Calculated properties

the reaction Mo(C2H5)Cl3* → Mo(C2H4)Cl3* + H* on Mo(110) | r²SCAN+rVV10//rev-vdW-DF2 (remark: this method puts whole depositions too far uphill; a bond is so stretched that an adsorbate may be little more than its pieces) | reaction energy E_rxn, non-interacting separate adsorbates: -0.95 eV
amorphous HfO2 film surface with an areal OH density of 6.7/nm², reaction O-H* + HfCp(NMe2)3 → O-Hf(C5H5)(NMe2)2* + HNMe2 (HfCp(NMe2)3 = (cyclopentadienyl)tris(dimethylamido)hafnium) at a full inhibitor layer of ethanethiol (bound by EtSH + OH* → C2H5S* + H2O; 3.3 per nm²), less one molecule per cell,, 1.19 nm² surface unit cell, gas-phase pressure of 10 Pa | transition-state theory on optB88-vdW//r²SCAN+rVV10 (remark: not checked against measurements; a lower path may exist; one patch of a glass that a learned potential made; with estimated vibrations) | lg(k/s⁻¹) for the reaction starting from the adsorbed state, 250 °C: -5.2
gas-phase dissociation AlMe2(OH)⁺ → AlMe2 + OH⁺ | ωB97M-V//ωB97X-D3(BJ) (remark: not checked against measurements) | ΔE of dissociation at 0 K: 9.47 eV
sinoite (Si2ON2), interstitial manganese atom | HSE06 (remark: a lower state may be missing; less sure for a partly filled d or f shell; the host's gap may be too narrow; this method missed its lab check) | (2+/+) CTL above the VBM: 3.53 eV | (2+/+) CTL below the CBM: 3.07 eV | (+/-) CTL above the VBM: 4.78 eV | (+/-) CTL below the CBM: 1.82 eV | (-/3-) CTL above the VBM: 6.28 eV | (-/3-) CTL below the CBM: 0.32 eV
hydrogen-passivated silicon (110) surface outside the reaction site, reaction Cl* + H* → HCl(g) (recombinative desorption) at two bonded surface atoms (Si-Cl and Si-H), cell cross-section 1.25 nm² parallel to the surface | r²SCAN+rVV10 | ZPE correction to E_a: -0.06 eV | difference in zero-point energy between the separated products and the reactant state (products minus reactant): -0.09 eV
Ru5Si3 (Pbam, No. 55), r2SCAN-optimized geometry with lattice parameters c < a < b | r²SCAN + SOC | G/A (ballistic) across (111): 0.521 ×10¹⁵ S/m²
vapor-phase conversion of Pt(CH2CHCH2)2 into Pt(CH2CHCH2)2(SiH3)2 via Si2H6 oxidative addition | ωB97X-D3(BJ) | entropy of reaction at 298 K and 1 bar: -163.5 J/(mol K) | ΔZPE_rxn: 9.7 kJ mol⁻¹
gas-phase dissociative ionization e⁻ + SiH3(OEt) → SiH3 + OEt⁺ (rearranged) + 2 e⁻ | B2GP-PLYP-D3(BJ)//ωB97X-D3(BJ) (remark: not checked against measurements) | reaction threshold energy from thermochemistry at 0 K: 10.98 eV
perovskite cell of 8 CaTiO3 units with co-substitution of 2 Ca by La and 2 Ti by Sc, SQS, no configurational averaging, zero stress, space group: P1, pseudocubic axes: a ≤ b ≤ c | r²SCAN+rVV10 (remark: not checked against measurements) | cell length a: 3.870 Å | b lattice parameter: 3.873 Å | length of lattice vector c: 3.889 Å | V_f.u.: 58.28 Å³
TiCl3⁻ formation from gaseous TiCl3(NH3) by electron-induced dipolar dissociation with loss of NH3⁺ | r²SCAN-D4//ωB97X-D3(BJ) (remark: not checked against measurements) | reaction threshold energy from thermochemistry at 0 K: 9.26 eV
amorphous In-Ga-Zn oxide (In:Ga:Zn = 4:2:3), Ga atom (bonded to 4 O; 2.36 Å from the defect) at interstitial H (charge +1; as a hydroxyl; nearest metals Ga at 2.4 Å, In at 2.7 Å, Ga at 2.8 Å, In at 2.8 Å and In at 2.8 Å) | r2SCAN (remark: not checked against measurements; a learned potential made the glass; without the cell's charged background, about 0.2 eV higher per unit of positive charge; with the core hole its sign may differ) | initial-state Ga 1s core-level binding energy shift relative to the Ga average in the defect-free film: 0.21 eV | change in the atom's initial-state Ga 1s binding energy on introducing the defect: 0.31 eV
4H-SiC(0001):OH (all top Si atoms singly terminated), C atom (in C6H18HfN3; bonded to 3 H and N; one of 6 alike) of the adsorbed product of the step O-H* + Hf(NMe2)4 → O-Hf(NMe2)3* + HNMe2, 1.02 nm⁻² coverage | HSE06 ΔSCF on r²SCAN+rVV10 geometries (remark: not checked against measurements; an idealized termination; the product may have lower forms) | C 1s core-level shift with respect to C bound to 3 H and N in gas-phase Hf(NMe2)4: -0.98 eV
CH3CH2OH on Rh(111) | rev-vdW-DF2 | vibrational zero-point energy change accompanying adsorption: 0.02 eV | Bader charge on the adsorbate (net): 0.05 e | adsorption-induced work function shift Δφ for a surface area of 1.01 nm² per adsorbate: -0.87 eV | largest harmonic frequency of the adsorbed species: 3512 cm^-1
reaction Ti(N(CH3)2)2Cl2* → Ti(N(CH3)2)2Cl* + Cl* on N/Ti-terminated TiN(100) | optB88-vdW//rev-vdW-DF2 (remark: this method puts whole depositions too far uphill) | reaction energy E_rxn, non-interacting separate adsorbates: 0.94 eV
gas-phase dissociation C3H6 → allyl + H, parent molecule: propene, allyl: allyl radical | ωB97M-V//ωB97X-D3(BJ) (remark: not checked against measurements) | dissociation energy at 0 K: 3.70 eV
gas-phase negative ion formation via e⁻ + IrF3 → IrF2⁻ + F | B2GP-PLYP-D3(BJ)//ωB97X-D3(BJ) (remark: not checked against measurements) | reaction threshold energy from thermochemistry at 0 K: 0.32 eV